compound; system; theory; remark; E_seg of Lu from mid-film, negative = favorable [eV per Lu]
m-HfO₂ (001) slab in vacuum (P21/c, 6 cation layers); 2×1 cell, bare, 2 Lu_Hf + 1 V_O per 53 Å² cell, dopants in the second cation layer; LDA on r2SCAN+rVV10 geometries; "the same calculation in r2SCAN+rVV10 missed its lab check; includes a move of the O vacancy to the surface"; -0.575